DFT results

At the HSE06 hybrid DFT level, trigonal Ga2Pd2YBa (space group #164) shows a calculated band gap of 0.00 eV. At the HSE06 hybrid DFT level, SrAgSeCl (space group P4/nmm) shows a calculated band gap of 2.04 eV. At the PBEsol+DMFT level, Hf2VPd2 (space group I4/mmm) shows a largest lasting moment of a d shell in the paramagnet of 2.584 μB and a largest instantaneous moment of a d shell of 2.925 μB. According to PET-MAD-S 1.6 (machine-learned potential), tetragonal Nb2HfN (space group #129) has an elastic constant C44 of 38.59 GPa, a Poisson's ratio (Hill average) of 0.342, a longitudinal speed of sound in a polycrystal of 4.762 km/s, a transverse speed of sound in a polycrystal of 2.335 km/s and an elastic Debye temperature of 316.7 K. At the SG4 level, SnSi3 (space group Cmcm) (-1% biaxial strain in the (001) plane) shows a calculated band gap of 0.00 eV. According to SevenNet-l3i5 (machine-learned potential), monoclinic AlLi5O4 (space group #10) has a bulk modulus of 105 GPa. At the HSE06+D3(BJ) level, NbCdCl4 (space group C2/m) shows a formation energy of -1.05 eV per atom. According to PBEsol+U, Mg2Cd2HgTe5 (space group R3m) has a hole mass (harmonic mean over directions) of 0.151 m_e. At the DFT-LDA level, monoclinic Sn2Pb2Se3Te (space group #8) shows a volume of 27.6 Å³ per atom. At the BLYP level, tetragonal RhCaSi (space group #129) shows a density of states within about 0.2 eV of the Fermi level of 0.558 states/eV per atom. According to HSEsol, triclinic Sn2Li2BrCl5 (space group #1) has a lowest optical phonon at the zone centre (negative if imaginary) of 47.79 cm⁻¹. According to DFT (PBEsol), Rb2NaAgTiSe4 (space group C222) has a hole mass (harmonic mean over directions) of 0.868 m_e, a shear modulus (Hill average) of 9.24 GPa, a Young's modulus (Hill average) of 23.83 GPa, a highest zone-centre vibration of the computed cell of 330.7 cm⁻¹, a Poisson's ratio (Hill average) of 0.290 and a longitudinal speed of sound in a polycrystal of 2.781 km/s. At the HSE06 hybrid DFT level, η-Mn3N2 (+3% biaxial strain in the (001) plane) shows a calculated band gap of 0.00 eV. At the HSE06 hybrid DFT level, MoRh (space group P4/mmm) shows a volume of 14.2 Å³ per atom. At the DFT-LDA level, C11b AlCr2 (space group #139) (-1% uniaxial strain along [100]) shows a density of states within about 0.2 eV of the Fermi level of 0.832 states/eV per atom, a mean Fermi velocity of 2.797 10⁵ m/s, an energy relative to the unstrained cell of 1.221 meV/atom and a uniaxial stress, positive in tension of -3.300 GPa. According to rVV10, monoclinic W2NbS4Te2 (space group #8) (at 3 GPa) has a volume of 20.4 Å³ per atom.